According to SevenNet-0 (machine-learned potential), ordered Sc0.5Ga0.5N (#166) has a mean atomic volume of 10.6 Å^3/atom. At the r2SCAN level, an ultrathin sheet of S3Se3Sn2Zr (remark: doubtful) shows an E_vac − E_CBM of 5.66 eV. According to PET-OMat-S (machine-learned potential), the (10-10) surface of breithauptite (NiSb) (P63/mmc) (6.9 Å film) has a surface energy σ of 0.84 J/m^2. At the TPSS level, ordered ZrBr2.5Cl1.5 (#1) (remark: doubtful) shows an electron band mass of 3.37 m0.